| compound | symmetry | case | experiment | theory | remark | result |
|---|---|---|---|---|---|---|
| trigonal Cd2CaPSb | P3m1 | - | - | GGA-PBEsol | - | shear modulus (Hill average) 26.70 GPa; Young's modulus (Hill average) 68.54 GPa; elastic constant C11 96.80 GPa; elastic constant C12 40.04 GPa; elastic constant C13 30.66 GPa; elastic constant C33 81.96 GPa |
| orthorhombic Te2MoO9 | Cmmm | - | - | PET-MAD-S 1.6 (machine-learned potential) | - | shear modulus (Hill average) 113.3 GPa; Young's modulus (Hill average) 275.2 GPa |
| trigonal MoSSe | P3m1 | - | - | optB88-vdW | - | shear modulus (Hill average) 30.25 GPa; Young's modulus (Hill average) 75.26 GPa; elastic constant C11 154.6 GPa; elastic constant C12 6.65 GPa; elastic constant C13 30.45 GPa; elastic constant C33 47.84 GPa |
| trigonal Al2GaInSb4 | P3m1 | - | - | GGA-PBEsol | doubtful | shear modulus (Hill average) 19.48 GPa; Young's modulus (Hill average) 51.60 GPa; elastic constant C11 75.58 GPa; elastic constant C12 44.69 GPa; elastic constant C13 24.64 GPa; elastic constant C33 101.5 GPa |
| gray As | R-3m | - | Young's modulus 75.8 GPa | PBE+D3(BJ) | - | shear modulus (Hill average) 44.67 GPa; Young's modulus (Hill average) 106.2 GPa; energy relative to the Cmce structure -44.67 meV/atom; Poisson's ratio (Hill average) 0.189 |
| cubic BeSe | F-43m | on the lattice of BeS | - | PET-OMAD-S (machine-learned potential) | - | shear modulus (Hill average) 60.93 GPa; Young's modulus (Hill average) 161.0 GPa; elastic constant C11 203.2 GPa; elastic constant C12 124.0 GPa; elastic constant C44 81.32 GPa; Poisson's ratio (Hill average) 0.322 |
| cubic Pd4LaGd | F-43m | - | - | PET-OMat-S (machine-learned potential) | - | shear modulus (Hill average) 33.66 GPa; Young's modulus (Hill average) 91.77 GPa; elastic constant C11 143.6 GPa; elastic constant C12 95.84 GPa; elastic constant C44 42.38 GPa |
| rhombohedral BiAsSe2Te | R3m | - | - | PET-MAD-S 1.6+D3(BJ) (machine-learned potential) | - | shear modulus (Hill average) 16.96 GPa; Young's modulus (Hill average) 44.13 GPa; elastic constant C11 69.76 GPa; elastic constant C12 35.53 GPa; elastic constant C13 23.58 GPa; elastic constant C33 42.88 GPa |